We ran RPBE on an ordered alloy with Li on 1 of 16 W sites in W (tungsten) [#229] (neutral W₁₅Li supercell, space group Pm-3m, uniaxial tension along [100], transverse stresses relaxed) and found that its true tensile stress at 1% strain is 3.27 GPa, its true tensile stress at 2.5% strain is 7.79 GPa, its true tensile stress at 5% strain is 14.2 GPa, its true tensile stress at 7.5% strain is 19.2 GPa, its true tensile stress at 10% strain is 22.2 GPa and its true tensile stress at 12.5% strain is 23.8 GPa.
When V₂AlC (vanadium aluminum carbide) [#194] (MAX phase, uniaxial tension along [0001], all other stress components relaxed) is calculated with DFT (r2SCAN), the true tensile stress at 15% strain is 32.3 GPa, the true tensile stress at 17.5% strain is 34.1 GPa, the true tensile stress at 20% strain is 34.6 GPa, the true tensile stress at 22.5% strain is 34.0 GPa and the true tensile stress at 25% strain is 32.6 GPa.
When Al₃Sc (scandium trialuminide) [#221] (L1_2 structure, uniaxial tension along [211], all other stress components relaxed) is calculated with DFT-PBEsol, the true tensile stress at 15% strain is 12.9 GPa.